Computed values

Formula  Space group  Theory  Reflectance (450 nm) [%]  Reflectance (550 nm) [%]  Reflectance (633 nm) [%]  Reflectance (650 nm) [%]
Al$_4$Zn$_3$Ag  C2/m  DFT (r2SCAN)  86  85  84  84
AlGa$_2$Ir  Cmcm  DFT (r2SCAN)  46  47  45  44
GaHfNi$_2$  P6$_3$/mmc  DFT (r2SCAN)  43  42  41  43
AlCu$_5$La$_6$  Cmmm  DFT (r2SCAN)  54  55  56  56
Au$_7$Cu$_3$Pd  P3m1  DFT (r2SCAN)  54  59  64  66
TaAgS$_2$  P6$_3$/mmc  DFT (r2SCAN)  23  42  38  37
AlAu$_4$Cu$_2$  I4/mmm  DFT (r2SCAN)  54  62  71  73
Sc$_6$Si$_2$PSe$_3$  C2/m  DFT (r2SCAN)  35  39  43  44